Computed values

We ran TASK on Sr4RuMnO8 [Cmmm] (remark: not the ground state) and found that its density of states within about 0.4 eV of the Fermi level is 0.135 states/eV per atom, its spin polarisation near the Fermi level is -34.19 % and its largest spin moment on one atom is 3.500 μB.
When the (100) surface of TlInSe [C2/m] (5.4 Å film) is calculated with r2SCAN, the ionization potential is 4.38 eV.
When a neutral oxygen vacancy ($\mathrm{V_{O}}$) (site 1 of 3) in PdTe$_{2}$O$_{5}$ [C2/c] (32-atom simulation cell) is calculated with HSE12, the calculated widest gap near the Fermi level is 2.777 eV and the calculated gap between filled and empty levels is 2.777 eV.
When iron substituting for manganese ($\mathrm{Fe_{Mn}}$) in tau-manganese aluminum (site fraction 1/16) is calculated with PET-OMat-S (machine-learned potential), the substitution energy is 0.03 eV.
When a neutral copper vacancy ($\mathrm{V_{Cu}}$) in Zr$_{3}$PtCu$_{2}$Al$_{3}$ [P31m] (27-atom host supercell, chemical potentials taken from the elemental phases) is calculated with HSE06 (remark: doubtful: it includes the strain energy of another functional's geometry), the formation energy is 2.21 eV.
When Ti$_{2}$Nb$_{4}$Ni$_{9}$ [Cm] is calculated with HSE06, the density of states within about 0.4 eV of the Fermi level is 0.618 states/eV per atom.
When hafnium substituting for titanium ($\mathrm{Hf_{Ti}}$) in TiRu$_{3}$RhAl$_{3}$ [P4mm] (site fraction 1/4) is calculated with optB88-vdW, the density of states within about 0.4 eV of the Fermi level is 0.543 states/eV per atom.
We ran BEEF-vdW on Cl substituting for C in Ti3AlC [R-3m] (1 in 7) (remark: doubtful: it includes the strain energy of another functional's geometry) and found that its substitution energy is 2.90 eV.
When Sn$_{2}$Si$_{7}$C (11$\bar{2}$0) [R3m] (5.8 Å thick film) is calculated with HSE06 (remark: doubtful: it includes the strain energy of another functional's geometry), the surface energy is 1.22 J/m2.
We ran PET-OMat-S (machine-learned potential) on the (001) surface of CaLa2Ni4Ga2 [C2/m] (8.0 Å film) and found that its surface energy is 0.86 J/m2.
When silicon substituting for oxygen ($\mathrm{Si_{O}}$) in antifluorite lithium oxide (site fraction 1/16) is calculated with PBEsol, the net spin moment of the cell is 2 μB and the largest spin moment on one atom is 0.490 μB.
When a neutral yttrium-on-vanadium antisite ($\mathrm{Y_{V}}$) in Y$_{2}$VIr$_{3}$ [R$\bar{3}$m] (24-atom host supercell, chemical potentials taken from the elemental phases) is calculated with r2SCAN, the formation energy is 1.18 eV.
When TaWMo$_{2}$ (100) [Immm] (11.1 Å thick film) is calculated with r2SCAN+SOC, the surface energy is 3.82 J/m2.
When Zr$_{3}$Co$_{2}$PdAl$_{3}$ (10$\bar{1}$0) [P$\bar{6}$2m] (12.0 Å thick film) is calculated with r2SCAN, the density of states within about 0.2 eV of the Fermi level is 0.753 states/eV per atom.
When Mg2CaZnO4 [Pmm2] is calculated with PBEsol, the mean distance from Ca to its 6 nearest neighbours is 2.264 Å.
When Ba$_{2}$SrB$_{2}$O$_{6}$ [C2/m] is calculated with PBEsol, the shear modulus (Hill average) is 33.48 GPa, the Young's modulus (Hill average) is 88.37 GPa, the Poisson's ratio (Hill average) is 0.320, the longitudinal speed of sound in a polycrystal is 5.004 km/s and the transverse speed of sound in a polycrystal is 2.577 km/s.
We ran LDA on tin substituting for aluminum ($\mathrm{Sn_{Al}}$) in a sheet of aluminum chloride (site fraction 1/8) (remark: doubtful: it includes the strain energy of another functional's geometry) and found that its substitution energy is 3.62 eV.
We ran r2SCAN on Ra$_{2}$Si [Fm$\bar{3}$m] and found that its volume is 46.2 Å³/atom.
We ran PBEsol on BaCuSbSe$_{3}$ (010) [P2$_{1}$/m] (6.2 Å thick film) and found that its surface energy is 0.50 J/m2.
We ran r2SCAN on NbAu (110) [P4/mmm] (10.0 Å thick film) and found that its density of states within about 0.2 eV of the Fermi level is 0.710 states/eV per atom.
We ran r2SCAN on zinc substituting for palladium ($\mathrm{Zn_{Pd}}$) in VPd$_{12}$ [Im$\bar{3}$] (site fraction 1/24) and found that its density of states within about 0.4 eV of the Fermi level is 1.065 states/eV per atom.
When iron disilicide [Cmce] is calculated with M08-SO, the calculated widest gap near the Fermi level is 3.752 eV and the calculated gap between filled and empty levels is 3.752 eV. Experimentally, it has a band gap of 0.85 eV (orthorhombic β, 298 K, direct).
We ran r2SCAN on Zr$_{2}$PtPdGa$_{2}$ (11$\bar{2}$0) [P$\bar{6}$m2] (4.5 Å thick film) and found that its mean distance to the nearest neighbour is 2.738 Å, its distance between the film's outermost nuclei is 2.897 Å and its shortest distance between two atoms is 2.697 Å.
We ran MACE-MPA-0 (machine-learned potential) on BaSrCa$_{2}$Sb$_{2}$O [I4mm] (remark: without LO-TO splitting) and found that its highest zone-center phonon is 284 cm-1.